Simulation summary

formula; symmetry; system; functional; remark; result; experimental value
Zn3O; #5; -; r2SCAN; -; "density 6.65 g/cm³; energy above competing phases 33 meV/atom; cohesive energy 2.60 eV/atom; states at Fermi level 0.11 per eV per atom"; -
Be4ScC2N; #160; -; r2SCAN; -; volume 8.0 Å³/atom; -
CuY3O5; #1; -; r2SCAN; -; magnetic moment 0.00 μB/atom; -
Sn2Al2CuP5; #5; -; r2SCAN; -; formation energy -0.36 eV/atom; -
AlInO; #74; -; r2SCAN; -; volume 17.5 Å³/atom; -
RbCdInBi2; Cmme; -; r2SCAN; -; volume 35.8 Å³/atom; -
GaSr3O2; #63; -; r2SCAN; -; computed band gap 0.00 eV; -
B2S; #141; -; r2SCAN; -; bulk modulus 163 GPa; -
PtMnMgCuSe4; #115; -; r2SCAN; -; "largest atomic moment 4.18 μB; magnetisation 0.00 T; size of the spin polarisation at Fermi level 0.00 %; lead of parallel spins over the best other order -9 meV per magnetic atom"; -
Ru2NiCuO6; #146; -; r²SCAN+U; -; volume 10.3 Å³/atom; -
NbBiO4; #173; -; r2SCAN; -; "density 5.48 g/cm³; energy above competing phases 170 meV/atom; cohesive energy 5.48 eV/atom"; NbBiO4 (phase not stated): density = 7.297 g/cm³ (from XRD lattice parameters)
PtPbO2; #74; -; r2SCAN; -; computed least direct gap 0.39 eV; -
Ag2CuP; #1; -; r²SCAN+rVV10; -; volume 15.9 Å³/atom; -
Li2Ca9Ni2Pd5N4; Pmm2; double counting: fixed, bands: pbesol, kelvin: 600; PBEsol+DMFT at 600 K with a fixed double counting; -; magnetic ions' share of the states at the poorer edge of the gap by DMFT, taken as 0 if there is no gap or a wide band sets it 0.00 %; -
NiPd6Hg5; P4/mmm; -; r2SCAN; -; volume 16.7 Å³/atom; -
Ni4NaO8; #12; -; r2SCAN; the magnetic order is undecided; "largest atomic moment 0.82 μB; magnetisation 0.08 T; lead of parallel spins over the best other order 0.0 meV per magnetic atom"; -
Nd3Pr(1 1 2); #139; -; r2SCAN; -; work function 3.18 eV; -
InSc3LaN5; #99; -; r2SCAN; -; volume 14.7 Å³/atom; -
MoFeO4; #30; -; r²SCAN+U; -; "shear modulus 79 GPa; Young's modulus 208 GPa"; -
Ti2GeSi; #38; -; r2SCAN; -; volume 15.3 Å³/atom; -
IrNi2Fe2; #129; -; r2SCAN; -; "density 11.60 g/cm³; energy above competing phases 91 meV/atom; cohesive energy 5.22 eV/atom; states at Fermi level 0.62 per eV per atom"; -
Ge3TaSb23Se43; #146; -; r²SCAN+rVV10; -; formation energy -0.22 eV/atom; -
β-PbO; -; light: 405, lifetime: 1, gap: HSE06, bands: semilocal, shift: -0.25; HSE06, with r²SCAN's spin-orbit correction and a shift set by hand; with an input set by hand; computed band gap in the cell 2.59 eV; band gap = 2.7 eV (β-PbO massicot, orthorhombic)
MgNpRuO6; P21; -; r2SCAN; -; "density 7.04 g/cm³; energy above competing phases 32 meV/atom; cohesive energy 5.66 eV/atom"; -
IrCo7; #225; -; r2SCAN; -; formation energy 0.01 eV/atom; -
RbCsTe; #189; -; HSEsol; -; "computed least direct gap 2.34 eV; computed band gap with spin-orbit coupling 2.19 eV; density 4.06 g/cm³; energy above competing phases -5 meV/atom"; -
Rh4MoV2LiSb4; #111; -; r2SCAN; -; magnetic moment 0.00 μB/atom; -
IrAlCaNaO6; #85; -; r²SCANh; -; "computed least direct gap 1.24 eV; density 6.00 g/cm³; energy above competing phases 34 meV/atom"; -
Rh5Co3; #12; double counting: fixed, bands: r2scan, kelvin: 600; r²SCAN+DMFT at 600 K with a fixed double counting, paramagnetic; -; "paramagnet's gap by DMFT 0.0 eV; paramagnet's largest lasting local moment along one axis by DMFT 0.81 μB; largest instantaneous local moment along one axis by DMFT 1.63 μB"; -
CoZnSr2O4; #26; -; r²SCAN+U; -; "largest atomic moment 2.41 μB; magnetisation 0.00 T; lead of parallel spins over the best other order -75 meV per magnetic atom"; -
Ni3V5Y4; #166; -; r2SCAN; -; volume 18.2 Å³/atom; -
Ge2SiP4; #58; -; r²SCAN+rVV10; -; "density 3.20 g/cm³; energy above competing phases 43 meV/atom; cohesive energy 3.92 eV/atom"; -